At the r²SCAN+U+rVV10 level, Mn2Fe2O5 [P3m1] shows a bulk elastic modulus of 109 GPa.